Calculated properties

rinneite K3NaFeCl6, Rb at the K position, 1 out of 12
functional: r²SCAN
total spin moment m<sub>s</sub> of the cell: 16 Bohr magnetons
largest atomic spin magnetic moment: 3.619 Bohr magnetons

VNi2Al (Fm-3m), (110) surface, 4.1 Å film
functional: mBEEF
remark: doubtful: it includes the strain energy of another functional's geometry
surface energy: 2.09 J/m^2

ZrPd14Bi (P4/mmm), neutral Pd vacancy (site 3 of 5), 32-atom cell, from the pure elements
functional: r²SCAN
formation energy E<sub>f</sub>: 1.60 eV

orthorhombic ZrNiSi (Imm2, No. 44), Hf<sub>Zr</sub> (site 1 of 2), 1 of 8 replaced
functional: HSEsol
density of states N(E) averaged over approximately E<sub>F</sub> ± 0.4 eV: 0.436 states/eV per atom

orthorhombic Nb<sub>5</sub>Co<sub>4</sub>Ru<sub>2</sub>Pt (Imm2, No. 44)
functional: OFR2
remark: doubtful: it includes the strain energy of another functional's geometry
ΔE<sub>f</sub>: -0.18 eV/atom

orthorhombic NbV<sub>7</sub>Pd (Imm2, No. 44)
functional: GGA-PBEsol
density of states N(E) averaged over approximately E<sub>F</sub> ± 0.4 eV: 1.064 states/eV per atom
energy of mixing ΔE<sub>mix</sub> (reference states: Nb<sub>8</sub>Pd and V<sub>8</sub>Pd, both in space group I4/mmm): 14.99 meV/atom

orthorhombic ordered In<sub>0.75</sub>Al<sub>0.25</sub>As (Amm2, No. 38), neutral In<sub>Al</sub>, 32 atoms/cell
functional: r²SCAN
average outward displacement of the defect's nearest neighbors: 0.141 angstrom
maximum atomic displacement in the host lattice: 0.151 angstrom

tetragonal BaMg<sub>2</sub>InGa (I4mm, No. 107), neutral Ba<sub>Mg</sub>, 25-site supercell, all Δμ = 0 relative to the elemental phases
functional: SevenNet-0 (machine-learned potential)
formation energy E<sub>f</sub>: 0.51 eV